Computed values

At the TASK level, interstitial C near the interface of Al2O3 on 4H-SiC(0001) (2.8 Å into the amorphous Al2O3 from interface 1, the Si face, (0001), of 4H-SiC against Al2O3, bonded to 1 Al + 2 O at charge +2, bonded to 2 Al + 1 H + 1 O at charge -2) (remark: one site in one model; a metastable level in HSE06; its rebonding leaves an atom further out short of a bond; the defect moves or rebonds away from this site; the same calculation in HSE06 missed its lab check) shows an E_t − E_v (+1/0), 4H-SiC of 0.53 eV.